First-principles data

## near-interfacial As DB site (backed by one In and two Ga) with hydrogen added to it in the Al2O3/In0.5Ga0.5As(110) heterostructure, 0.6 Å into the In0.5Ga0.5As from interface 1, its upper (110) face against Al2O3
HISS results
remark: one site in one model; a lower structure may be missing; includes a wider rearrangement of the stack; the carrier is trapped on other atoms nearby; the same calculation in HSE06 missed its lab check
(+2/+1) charge transition level above the VBM of In0.5Ga0.5As: 0.00 eV